Task: estimate the r2SCAN result for the Pd_Zn^0 defect (4-fold site) in monoclinic Sr2Pd2Zn3 (C2/m, #12) (28-atom cell, from the pure elements).
Answer: E_form -0.07 eV

Task: estimate the HSE06 result for monoclinic K2AgVS4 (C2/c, #15).
Answer: cell length a 5.842 angstrom, cell parameter along the b axis 7.205 angstrom and length of lattice vector c 11.62 angstrom

Q: What does rev-vdW-DF2 give for the Bi_Mo defect (site 2 of 6) in trigonal Nb2Mo6CN7 (P3m1, #156) (16.7% Bi)?
A: The density of states within about 0.4 eV of the Fermi energy is 0.342 states/eV per atom.

Task: estimate the PBEsol result for the S_i^0 defect in triclinic Hg2Zn4S3Se3 (P1, #1) (24-atom cell, from the pure elements).
Answer: E_form 1.48 eV